{"formula": "SnGeTeSe", "sg": "Cm", "case": "4 + 4 superlattice", "xc": "LDA", "E_form [eV per atom]": -0.29}
{"formula": "Nb6IrAu", "sg": "P-4m2", "case": "2 + 2 superlattice", "xc": "PBE", "E_form [eV per atom]": -0.28}
{"formula": "ZrTiSi2N4O2", "sg": "P1", "case": "1 + 1 superlattice", "xc": "r²SCAN", "E_form [eV per atom]": -1.97}
{"formula": "In2AlAs2Sb", "sg": "Imm2", "xc": "LDA", "remark": "doubtful: it includes the strain energy of another functional's geometry", "E_form [eV per atom]": -0.20}
{"formula": "Zn2C2Co3Ni3", "sg": "R-3m", "case": "(2,2) superlattice", "xc": "SevenNet-0 (machine-learned potential)", "E_form [eV per atom]": -0.07}
{"formula": "BaSrCl4", "sg": "P4/mmm", "case": "1 + 1 superlattice", "xc": "PBE", "E_form [eV per atom]": -2.58}
{"formula": "NiCuAl", "sg": "P3m1", "xc": "PET-OMat-S (machine-learned potential)", "E_form [eV per atom]": -0.15}
{"formula": "Ta2TiWC2N2", "sg": "P3m1", "case": "(2,2) superlattice", "xc": "PET-OMat-S (machine-learned potential)", "E_form [eV per atom]": -0.59}